## orthorhombic PdScZn (Cmcm)
r2SCAN, for the best-conducting or the mean polarisation results
remark: above a zero of ε1 at 2.30 eV that is too damped to count
energy of the lowest plasmon for the best-conducting or the mean polarisation: 12.51 eV

## hexagonal Ni₂Zn₃Zr (P6/mmm)
r2SCAN+rVV10, for the best-conducting or the mean polarisation results
remark: above a zero of ε1 at 2.90 eV that is too damped to count
energy of the lowest plasmon for the best-conducting or the mean polarisation: 13.69 eV

## tetragonal InSn₃ (I4/mmm)
r2SCAN, for the best-conducting or the mean polarisation results
energy of the lowest plasmon for the best-conducting or the mean polarisation: 12.72 eV

## orthorhombic In₂Mg₅ (Ibam)
r2SCAN, for the best-conducting or the mean polarisation results
remark: above a zero of ε1 at 1.05 eV that is too damped to count
energy of the lowest plasmon for the best-conducting or the mean polarisation: 11.49 eV

## orthorhombic IrLa₄Se₃ (Cmmm)
r2SCAN+rVV10, for the best-conducting or the mean polarisation results
remark: above a zero of ε1 at 1.10 eV that is too damped to count
energy of the lowest plasmon for the best-conducting or the mean polarisation: 11.43 eV

## cubic MgO₈Ti₄ (F-43m), wavelength: 633, thickness: 10
PBEsol, for the best-conducting or the mean polarisation results
remark: above a zero of ε1 at 0.75 eV that is too damped to count
energy of the lowest plasmon for the best-conducting or the mean polarisation: 11.42 eV

## orthorhombic BHf₄N₂ (Cmcm)
r2SCAN, for the best-conducting or the mean polarisation results
remark: above a zero of ε1 at 0.80 eV that is too damped to count
energy of the lowest plasmon for the best-conducting or the mean polarisation: 19.84 eV

## orthorhombic N₃Sc₂Zr (Immm)
r2SCAN, for the best-conducting or the mean polarisation results
energy of the lowest plasmon for the best-conducting or the mean polarisation: 2.04 eV